DFT results

DFT (r2SCAN) predicts that PdCu4Zn15 in P4/mmm has a resistivity times mean free path along worst axis of 10.9 ×10⁻¹⁶ Ω m².
DFT (r2SCAN) gives Er2Ru2O7 pyrochlore a bulk over shear modulus of 2.16, a longitudinal sound speed of 6.44 km/s, a transverse sound speed of 3.45 km/s, a mean sound speed of 3.85 km/s, a Debye temperature of 506 K and a minimum lattice thermal conductivity of 1.4 W/(m K).
r²SCAN+rVV10 gives K2RhBr2Cl4 in I4/mmm a colour CIELAB (L*) of 47, a colour CIELAB (a*) of 1, a colour CIELAB (b*) of -13 and a colour CIELAB (C*) of 13.
DFT (r2SCAN) gives PbU2S5 in P2_1/c a net spin moment (with spin-orbit coupling) of 3.77 μB per formula unit.